DFT results

* GaN (P63mc) with Te on 2.08% of the N sites (9.2×10²⁰ cm⁻³), periodic array of neutral dopants, at the undoped r2SCAN lattice, no spin-orbit coupling: TASK on r2SCAN geometries (remark: the same calculation in HSE06 missed its lab check) rise of the absorption edge (undoped host with as many electrons in rigid bands) 1.313 eV, optical effective mass (undoped host with as many electrons in rigid bands) 0.406 m_e, unscreened plasma energy (undoped host with as many electrons in rigid bands) 1.76 eV
* YZn$_{3}$ (Pnma), after r2SCAN structural relaxation, unit cell with b < a < c: HSE06 + Boltzmann transport with a constant relaxation time (remark: the same calculation in r2SCAN missed its lab check on Hall coefficients for a constant mean free path) ordinary weak-field Hall coefficient at 295 K (negative if electron-like) (field along a) 5.75 ×10⁻¹⁰ m³/C, ordinary weak-field Hall coefficient at 295 K (negative if electron-like) (field along b) 0.422 ×10⁻¹⁰ m³/C, ordinary weak-field Hall coefficient at 295 K (negative if electron-like) (field along c) 4.79 ×10⁻¹⁰ m³/C, ordinary weak-field Hall coefficient at 295 K (negative if electron-like) (averaged over directions) 3.66 ×10⁻¹⁰ m³/C
* amorphous InZnO_x (In/Zn = 1/2), Zn atom (bonded to 5 O; to 4 O without the defect; 3.27 Å from the defect) at interstitial H (charge -1; as H on metal; nearest metals Zn at 1.6 Å, In at 2.3 Å, In at 2.5 Å, Zn at 2.8 Å and In at 3.1 Å): HSE06 on r2SCAN geometries (remark: such values missed their lab check; a learned potential made the glass; the structure isn't a minimum in HSE06; usually not the lowest form at this charge; includes a lasting rearrangement of the glass) quadrupole coupling C_Q of ⁶⁷Zn 11.9 MHz
* Ta substituting for Al at the (101)[010] symmetric tilt grain boundary in θ-CuAl2, one solute atom per 0.92 nm²: GGA-PBEsol (remark: not checked against measurements; a lower structure of the clean boundary exists) Rice-Wang change in the work of separation per solute atom (negative if embrittling) (solute at its most stable site on either fracture surface) 0.23 eV
* the reaction chain-C6* → CCCCC* + C* on Si-terminated Mo3Si(110), chain-C6: a chain of bare carbon atoms: optB88-vdW//rev-vdW-DF2 (remark: not checked against measurements) reaction energy (each species adsorbed separately) 0.50 eV
* HfF$_{4}$ + H$_{2}$O dissociation channel of the isolated HfF$_{4}$(OH$_{2}$) molecule: ωB97M-V//ωB97X-D3(BJ) (remark: not checked against measurements) bond dissociation energy at 0 K 0.75 eV
* methyl-terminated OSG (SiCOH) with Me/Si ≈ 0.33 (Si$_{30}$C$_{10}$O$_{55}$H$_{30}$ cell), reaction Si-CH3 + HCl → Si-Cl + CH4 of one molecule with one Si-CH3 bond, scission of a representative 1.83 Å bond, with 3 O and 1 C around the attacked silicon and 3 H and 1 Si around the leaving carbon, whose other bonds lie 109°, 111° and 112° from it: transition-state theory on r2SCAN+rVV10 (remark: not checked against measurements; the glass is a bond-switching model; may be several orders of magnitude too high; no tunnelling or back reaction) log10 of the rate constant in s⁻¹ (once the molecule is beside the bond, 25 °C) -20.9, log10 of the rate per bond in s⁻¹ (in equilibrium with the gas at 1 bar, 25 °C) -24.7
* gas-phase dissociation SiBr(NMe2)⁻ → SiBr⁻ + NMe2: ωB97M-V//ωB97X-D3(BJ) (remark: not checked against measurements) dissociation energy at 0 K 3.13 eV
* amorphous InGaZnO4 of low density (5.24 g/cm³), Ga atom (bonded to 5 O; 2.70 Å from the defect) at interstitial H (charge -1; as H on metal; nearest metals Zn at 1.6 Å, Zn at 1.7 Å, Ga at 2.7 Å, Zn at 3.1 Å and In at 3.1 Å): r²SCAN (remark: not checked against measurements; a learned potential made the glass; usually not the lowest form at this charge; without the cell's charged background, about 0.2 eV higher per unit of positive charge; with the core hole its sign may differ) initial-state Ga 1s binding-energy shift (relative to its element's mean in the defect-free film) 0.00 eV, initial-state Ga 1s binding-energy shift (relative to the same atom without the defect) 0.09 eV
* perovskite-type SrSnO$_{3}$, (001) film, -3% epitaxial strain, I4/mcm structure, pseudocubic cell with a ≤ b: r2SCAN+rVV10 (remark: not checked against measurements) lattice constant a 3.916 Å, lattice constant b 3.916 Å, lattice constant c 4.170 Å, volume per formula unit 63.96 Å³, mean bond angle at the anions that join octahedra 162.0 degrees
* an isolated pair of neutral Ga and Rb atoms, lowest electronic state found, relative to the separate atoms: scalar-relativistic r2SCAN (remark: not checked against measurements) interaction energy (1.2 Å apart) 60.64 eV, interaction energy (1.3 Å apart) 41.42 eV, interaction energy (1.4 Å apart) 28.52 eV, interaction energy (1.5 Å apart) 19.81 eV, interaction energy (1.6 Å apart) 13.88 eV, interaction energy (1.8 Å apart) 6.923 eV
* Al on Hf's site in a stack of amorphous HfO2 between TiN(001) electrodes with 5.2 more O per nm², 9.4 Å from the electrode's outer plane at interface 2, in the amorphous HfO2, at a site bonded to 7 O, 8.6×10¹³ per cm²: LAK (remark: one site in one model) charge state at the electrode's Fermi level -1 e, number of Bader electrons that the electrode gains from the defect -0.35, Bader charge of the Al atom 2.59 e
* polar Pca2₁ phase of ZrO$_{2}$ with 6.25 cat.% Bi and compensating vacancies on 1.56% of O sites, unstressed, one Zr$_{30}$Bi$_{2}$O$_{63}$ SQS, uniform polarization inversion, SA-type oxygen displacement across the cation planes, Pbcm structure on the path: r²SCAN (remark: not checked against measurements) switching barrier 138.9 meV per formula unit, energy of the reversed state relative to the start, with the dopants left in place 1.8 meV per formula unit, spontaneous polarization (half the charge switched along c) 67.7 μC/cm²
* fcc Cu(111) with 7.9 F atoms per nm², deposited at random and annealed, mean of 2 samples, 89 Å² surface cell: r²SCAN mean Cu-F bond length between added atoms and the substrate 2.02 Å
* thermal ALD of RhAl on Al/Rh-terminated RhAl(110) from Rh(acac)(CO)2, then Al(CH3)3, doses: 10 Pa for 2 s then 100 Pa for 10 s, with 5 s purges, acac: acetylacetonate: a mean-field microkinetic model on optB88-vdW//rev-vdW-DF2 (worse than guessing on published processes) (remark: this model missed its lab check; the model has no sink for the precursor's carbon, so any that stays limits growth; saturation is unsure, as dense layers rebuild the surface; no growth of RhAl, with solid Al2O3 favoured; that may be false, as this functional puts deposition too far uphill) net Al growth per cycle (300 °C) 0.00 atoms/nm², net Rh growth per cycle (300 °C) 0.00 atoms/nm²
* the aqueous cleavage of the Si-O bond of Si(OSiH3)(OH)2-OSiH3 (a cluster model of SiO2) by acetic acid, 3 further explicit waters, etchant at 1 mol/L, associative path: LC-ωPBE-D3(BJ)/SMD//B3LYP-D4 (remark: this method missed its lab check) Gibbs energy of the reactant complex relative to the separated reactants (25 °C) 17.2 kJ/mol, Gibbs energy of the first transition state relative to the separated reactants (Si-O forms, 25 °C) 78.1 kJ/mol, Gibbs energy of the first intermediate relative to the separated reactants (adduct, 25 °C) 73.1 kJ/mol, Gibbs energy of the second intermediate relative to the separated reactants (adduct, 25 °C) 72.1 kJ/mol, Gibbs energy of the third transition state relative to the separated reactants (Si-O breaks, 25 °C) 82.8 kJ/mol, Gibbs energy of the product complex relative to the separated reactants (25 °C) 50.8 kJ/mol